r2SCAN+rVV10 shifted to the HSE06 gap run on Br₆CsIn₂Np (R3) finished: static refractive index n(0) = 1.88, high-frequency dielectric constant = 3.54, refractive index at 589 nm = 1.93, optical anisotropy Δn in the long-wavelength limit = 0.004, refractive-index anisotropy at 589 nm = 0.003, Abbe's number = 24
r2SCAN+rVV10 shifted to the HSE06 gap run on Ag₂Cs₂NpSe₄ (C2/m) finished: static refractive index n(0) = 2.47, high-frequency dielectric constant = 6.12, refractive index at 589 nm = 2.79, optical anisotropy Δn in the long-wavelength limit = 0.279, refractive-index anisotropy at 589 nm = 0.533, photon energy at which the direct absorption coefficient reaches 1 μm⁻¹ = 1.71 eV
r2SCAN+rVV10 shifted to the HSE06 gap run on CeSb₂Se₆Tl₃ (C2/m) finished: static refractive index n(0) = 3.36, high-frequency dielectric constant = 11.3, refractive index at 589 nm = 4.00, optical anisotropy Δn in the long-wavelength limit = 0.058, refractive-index anisotropy at 589 nm = 0.197, photon energy at which the direct absorption coefficient reaches 1 μm⁻¹ = 2.23 eV
r2SCAN shifted to the HSE06 gap run on BiOF (P21/c) finished: static refractive index n(0) = 2.04, high-frequency dielectric constant = 4.16, refractive index at 589 nm = 2.10, optical anisotropy Δn in the long-wavelength limit = 0.042, refractive-index anisotropy at 589 nm = 0.049, Abbe's number = 24; vs lab value: BiOF (zavaritskite, P4/nmm): refractive index 2.213 (at 589 nm)
r2SCAN shifted to the HSE06 gap+SOC run on F₂IK (R-3m) finished: static refractive index n(0) = 1.60, high-frequency dielectric constant = 2.56, refractive index at 589 nm = 1.62, optical anisotropy Δn in the long-wavelength limit = 0.243, refractive-index anisotropy at 589 nm = 0.261, Abbe's number = 34
r2SCAN+rVV10 shifted to the HSE06 gap run on Y2SiI2 (R-3m) finished: static refractive index n(0) = 3.41, high-frequency dielectric constant = 11.6, refractive index at 589 nm = 2.26, optical anisotropy Δn in the long-wavelength limit = 0.885, refractive-index anisotropy at 589 nm = 1.441, photon energy at which the direct absorption coefficient reaches 1 μm⁻¹ = 0.90 eV
r2SCAN shifted to the HSE06 gap run on HfLi₂MnS₄ (P2/m) finished: static refractive index n(0) = 2.55, high-frequency dielectric constant = 6.51, refractive index at 589 nm = 2.81, optical anisotropy Δn in the long-wavelength limit = 0.230, refractive-index anisotropy at 589 nm = 0.430, photon energy at which the direct absorption coefficient reaches 1 μm⁻¹ = 2.22 eV
r2SCAN shifted to the HSE06 gap run on As₃Ca₃Y (P2₁3) finished: static refractive index n(0) = 3.11, high-frequency dielectric constant = 9.70, refractive index at 589 nm = 3.96, photon energy at which the direct absorption coefficient reaches 1 μm⁻¹ = 1.73 eV, calculated absorption onset relative to the band gap = 0.07 eV, photon energy at which the direct absorption coefficient reaches 10 μm⁻¹ = 2.17 eV
r2SCAN+rVV10 shifted to the HSE06 gap run on RbNaAu2Se2 (Amm2) finished: static refractive index n(0) = 2.32, high-frequency dielectric constant = 5.39, refractive index at 589 nm = 2.50, optical anisotropy Δn in the long-wavelength limit = 0.454, refractive-index anisotropy at 589 nm = 0.572, photon energy at which the direct absorption coefficient reaches 1 μm⁻¹ = 3.08 eV
r2SCAN+rVV10 shifted to the HSE06 gap run on C₁₀H₆AgNO₂ (C2/c) finished: static refractive index n(0) = 1.91, high-frequency dielectric constant = 3.65, refractive index at 589 nm = 1.98, optical anisotropy Δn in the long-wavelength limit = 0.547, refractive-index anisotropy at 589 nm = 0.625, Abbe's number = 17
r2SCAN shifted to the HSE06 gap run on Ba₂CmSbO₆ (R-3) finished: static refractive index n(0) = 1.97, high-frequency dielectric constant = 3.88, refractive index at 589 nm = 2.00, optical anisotropy Δn in the long-wavelength limit = 0.011, refractive-index anisotropy at 589 nm = 0.012, Abbe's number = 40
r2SCAN+rVV10 shifted to the HSE06 gap run on MgS (Pm-3n) finished: static refractive index n(0) = 1.81, high-frequency dielectric constant = 3.28, refractive index at 589 nm = 1.86, Abbe's number = 26, photon energy at which the direct absorption coefficient reaches 1 μm⁻¹ = 4.17 eV, calculated absorption onset relative to the band gap = 0.09 eV; vs lab value: MgS (halite structure, Fm-3m): refractive index 2.27 (at 589 nm); MgS (rock-salt, Fm-3m): electronic permittivity 5.11
r2SCAN+U shifted to the HSE06 gap run on cryolite-type CrF₆Na₃ finished: static refractive index n(0) = 1.42, high-frequency dielectric constant = 2.01, refractive index at 589 nm = 1.43, optical anisotropy Δn in the long-wavelength limit = 0.004, refractive-index anisotropy at 589 nm = 0.004, Abbe's number = 77
r2SCAN+rVV10 shifted to the HSE06 gap run on Cl₂Zn (I-42d) finished: static refractive index n(0) = 1.76, high-frequency dielectric constant = 3.08, refractive index at 589 nm = 1.78, optical anisotropy Δn in the long-wavelength limit = 0.001, refractive-index anisotropy at 589 nm = 0.001, Abbe's number = 43; vs lab value: refractive index 1.713 (α, at 589 nm, higher of two principal indices)
r2SCAN shifted to the HSE06 gap run on CdGa₄MgS₈ (P-4) finished: static refractive index n(0) = 2.26, high-frequency dielectric constant = 5.11, refractive index at 589 nm = 2.36, optical anisotropy Δn in the long-wavelength limit = 0.003, refractive-index anisotropy at 589 nm = 0.000, Abbe's number = 18
r2SCAN+rVV10 shifted to the HSE06 gap run on C₃₀H₃₄ (P-1) finished: static refractive index n(0) = 1.89, high-frequency dielectric constant = 3.58, refractive index at 589 nm = 2.26, optical anisotropy Δn in the long-wavelength limit = 0.561, refractive-index anisotropy at 589 nm = 1.345, photon energy at which the direct absorption coefficient reaches 1 μm⁻¹ = 2.25 eV